Calculated properties

crystal & symmetry & case & theory & result \\
\hline
η-Hf$_{3}$N$_{2}$ & R-3m & compare: mixture & LDA & V$_{LDA}$ 13.29 Å³ per atom; LDA formation energy -1.744 eV atom⁻¹ \\
Ta$_{3}$Cr$_{3}$N & Fd-3m & - & r²SCAN & heat of formation -0.41 eV atom⁻¹ \\
CuInSe$_{2}$ & P-4m2 & - & r2SCAN+rVV10 & area-weighted mean surface energy from the Wulff construction 0.53 J/m^2; proportion of the equilibrium particle surface occupied by the dominant facet type 52 %; flatness of the Wulff polyhedron 1.54; elongation of the equilibrium crystal habit 1; Wadell sphericity of the Wulff polyhedron 0.89; 5 nm particle formation energy -0.427 eV atom⁻¹ \\
Gd$_{2}$WO$_{6}$ & C2/c & - & r²SCAN & shear modulus 54 GPa; Young's modulus (Y) 143 GPa \\
CuNiPdO4 & Imma & - & r²SCAN & B$_{0}$ 179 GPa \\
LiMg$_{4}$Sc(PO$_{4}$)$_{4}$ & P-1 & - & r²SCAN & shear modulus 35 GPa; Young's modulus (Y) 89 GPa \\
In2TeS2 & Cc & - & r2SCAN+rVV10 & atomic volume 29.3 Å³ per atom \\
Au5In & R32 & face: (0 0 1) & r²SCAN & γ_(001) for the most stable termination 0.60 J/m^2; (001) work function for the energetically most favorable termination 4.65 eV \\
(101)-oriented PrNiGe surface & Pnma & - & RPBE & H adsorption energy (RPBE) -0.59 eV; ΔE_CO* (RPBE) -1.705 eV; relative adsorption energy E$_{ad}$(H) − E$_{ad}$(CO) at the RPBE level 1.12 eV \\
(110)-oriented SrBi$_{2}$Nb$_{2}$O$_{9}$ surface & Cmc2$_{1}$ & - & r²SCAN & E$_{vac}$ − E$_{VBM}$ 6.24 eV \\
alacranite (As$_{8}$S$_{9}$) & - & Li in an interstitial position (Li$_\text{i}$) & the study of a defect in DD-RSH-CAM (with r2SCAN+rVV10's lattice and size correction) & donor level below the CBM (DD-RSH-CAM) 0.53 eV; defect acceptor ionization energy E$_{A}$ − E$_{V}$ from DD-RSH-CAM 2.56 eV; distance of the deepest charge transition level from the closer band edge, calculated with DD-RSH-CAM 0.53 eV \\
BaTe3 & P-421m & - & r2SCANh & computed E$_{g}$^dir 1.65 eV; computed band gap in the presence of spin-orbit coupling 1.51 eV; ρ 5.96 g/cm³; energy relative to competing phases 7 meV/atom \\
As1 Br1 Cd2 & I-42d & neutral v_Br defect, bromine chemical potential at its upper limit & r²SCAN & E$_{form}$ 2.56 eV \\
PdAg2Au2 & P-1 & - & r²SCAN & shear modulus 36 GPa; Young's modulus (Y) 98 GPa \\
(110)-oriented GdRh surface & Pm-3m & - & RPBE & C adsorption energy (RPBE) 1.94 eV \\
Ni2AlGe3 & C2221 & - & r²SCAN & heat of formation -0.26 eV atom⁻¹ \\